First-principles data

Compound & Symmetry & Case & measured & Method & Remark & Result \\
\hline
diamond cubic Si & Fd-3m & Cu on Si's site, net spin 0 μB at charge -1 and 1 μB at charge -2 & Si (Fd-3m): defect level below the conduction band = 0.167 eV (for Cu, substitutional, double acceptor (-/2-), DLTS activation energy), defect level below the conduction band = 0.16 eV (for Cu, double acceptor, substitutional) & DD-r2SCAN & the spin is unsure & transition level above valence band (-1/-2) 0.93 eV; transition level below conduction band (-1/-2) 0.22 eV \\
aqueous-phase displacement of H$_2$O from the [InF(H$_2$O)$_5$]²⁺ ion by F⁻ to form [InF$_2$(H$_2$O)$_4$]⁺ & - & - & - & ωB97M-V/SMD//B3LYP-D4 with 12 explicit outer waters plus a DLPNO-CCSD(T) correction found without them & the same calculation in ωB97M-V/SMD missed its lab check; the method's mean absolute error on like measurements is 2.3 log units & log10 of the binding constant at 25 °C 6.1 \\
wurtzite AlN with Sc on 41.7% of the cation sites & - & (0001) film at +1% biaxial strain, one quasi-random Al28Sc20N48 cell & - & r2SCAN+rVV10 & - & mean Born effective charge of Al (perpendicular to c) 2.67 e; mean Born effective charge of Al (along c) 2.84 e; mean Born effective charge of Sc (perpendicular to c) 3.01 e; mean Born effective charge of Sc (along c) 3.27 e; mean Born effective charge of N (perpendicular to c) -2.81 e; mean Born effective charge of N (along c) -3.02 e \\
Ge(111) with a monolayer of H (one on each outermost Ge atom) & - & etch step (*Ge)SiHF2 + HF(g) → *GeH + SiHF3(g) (HF breaking the last Si-Ge back bond), 1.25 nm² cell & - & transition-state theory on RPBE//r2SCAN+rVV10 & r2SCAN+rVV10 missed its lab check on barriers & log10 of the rate of crossing the barrier in s⁻¹ (from the gas at 1 Torr, per free site, 25 °C) -19.9; log10 of the rate of crossing the barrier in s⁻¹ (from the gas at 1 Torr, per free site, 250 °C) -10.3; log10 of the rate of crossing the barrier in s⁻¹ (from the gas at 1 Torr, per free site, 600 °C) -5.0 \\